isolated neutral Ca–Ga atom pair, sign convention: + for a positive Ga end, state: lowest found by scalar-relativistic r2SCAN => dipole at 0.2 Å internuclear separation 0.65 D, dipole at 0.25 Å internuclear separation 0.08 D, dipole at 0.3 Å internuclear separation -1.28 D, dipole at 0.35 Å internuclear separation -3.12 D, dipole at 0.4 Å internuclear separation -4.53 D, dipole at 0.45 Å internuclear separation -6.13 D
an isolated pair of neutral N and Rb atoms, lowest electronic state found, positive if the Rb end is positive by scalar-relativistic r2SCAN => dipole at 1.6 Å internuclear separation 5.57 D, dipole at 1.8 Å internuclear separation 5.07 D, dipole at 2 Å internuclear separation 6.35 D, dipole at 2.2 Å internuclear separation 7.51 D
gaseous GeHF3, name: trifluorogermane by ωB97M-V without VV10//ωB97X-D3(BJ) => μ_tot 2.57 D
an isolated pair of neutral C and Bi atoms, lowest electronic state found, positive if the Bi end is positive by scalar-relativistic r2SCAN => dipole at 1.1 Å internuclear separation 0.32 D, dipole at 1.2 Å internuclear separation 1.05 D, dipole at 1.3 Å internuclear separation 1.44 D, dipole at 1.4 Å internuclear separation 1.68 D, dipole at 1.5 Å internuclear separation 1.87 D, dipole at 1.6 Å internuclear separation 2.05 D
gaseous Bi(NHMe)3 by PBE0-D3(BJ) => molecular dipole 1.23 D, E_HOMO -6.02 eV, computed energy difference between the LUMO and the HOMO 5.36 eV, ZPVE 422.2 kJ/mol, standard entropy S° at 298 K 456 J/(mol K), harmonic wavenumber of the strongest infrared band 2975 cm⁻¹
gaseous InHFCl, name: chlorofluorohydridoindium by ωB97M-V without VV10//ωB97X-D3(BJ) => μ_tot 3.04 D
gaseous MoF2, name: molybdenum difluoride by ωB97M-V without VV10//ωB97X-D3(BJ) => μ_tot 2.16 D
gaseous InF, name: indium monofluoride by ωB97M-V without VV10//ωB97X-D3(BJ) => μ_tot 3.27 D